DFT results

Compound	Symmetry	observed	Functional	Result
Cu2MgSiS4	I-42m	Cu2MgSiS4 (orthorhombic, Pmn21): band gap = 3.2 eV, density = 3.392 g/cm³ (from X-ray cell)	HSE06	calculated minimum vertical gap between the valence and conduction bands 2.96 eV; density 3.38 g/cm³; E_hull (compound itself excluded from the hull) -23 meV per atom
BaZn2O3	Cmc21	-	HSE06	calculated minimum vertical gap between the valence and conduction bands 3.53 eV; calculated band gap including spin-orbit coupling 3.53 eV
Cd2TeSe	P-4m2	-	HSE06	calculated minimum vertical gap between the valence and conduction bands 1.35 eV; calculated band gap including spin-orbit coupling 1.11 eV
K2B2Se7	C2/c	-	HSE06	calculated minimum vertical gap between the valence and conduction bands 2.85 eV; calculated band gap including spin-orbit coupling 2.70 eV